First-principles data

Calculations on Mg$_{4}$TiSiO$_{8}$ (F-43m) with hybrid DFT (HSE06) (remark: doubtful: it includes the strain energy of another functional's geometry) yield a Mg$_{2}$SiO$_{4}$–Mg$_{2}$TiO$_{4}$ mixing energy (Fd-3m endmembers as reference) of 11.68 meV/atom.